First-principles data

At the PBEsol ΔSCF on r2SCAN+rVV10 geometries level, an O atom (in C2H7O3Si; bonded to C and Si; accepting an H bond from O) of the adsorbed product of the step O-Si(OMe)3* + H2O → O-Si(OH)(OMe)2* + MeOH (earlier: Si(OMe)4 binds at O-H and loses OMe as MeOH) on amorphous SiO2 bearing 4.1 OH groups per square nanometer (coverage 0.69 × 10¹⁴ cm⁻²) (remark: its lab check passed, but had no case like this; one small patch, and a learned potential made the glass; the surface is metastable, as it has a lower form; the product may have lower forms) shows a BE(O 1s) relative to E_vac of the surface prior to adsorption (single-line experimental calibration) of 538.43 eV and an EB(O 1s) − EB(substrate O 1s) of 0.27 eV.